DFT results

RPBE predicts that a Si dangling bond (backed by three Si, a model of the Pb1 centre) near the interface of SiO2/Si(001) (0.6 Å into the Si from interface 2, total charge 0, reaction: Si-H + NH3 → Si-NH2 + H2) (remark: one path at one site in one model; an end point may not be fully relaxed; more than one step, with one saddle converged; not checked against measurements) has a reverse barrier of 1.44 eV.